Calculated properties

Calculations on MnFeSn [P-3m1] with r²SCAN+DMFT at 600 K with a fixed double counting, paramagnetic, with an assumed rate for phonons yield a ρ (paramagnetic, DMFT, T = 600 K) of 200 μΩ·cm.